BiSbSeTe2 in R3m, freestanding sheet, layer count 3
functional: optB88-vdW
remark: doubtful
electron affinity: 3.51 eV

Sb2Se2Te in R-3m, freestanding sheet, layer count 3
functional: HSEsol
electron affinity: 4.77 eV

(10-10)-oriented 6H-zinc sulfide surface, slab thickness = 10.8 Å
functional: DFT-PBEsol
electron affinity: 4.00 eV
expt.: ZnS (phase not stated): electron affinity = 3.9 eV (300 K)

SrCu2O3 in Pmmn, (100) surface, 7.9 Å film
functional: PBE+D3
electron affinity: 4.23 eV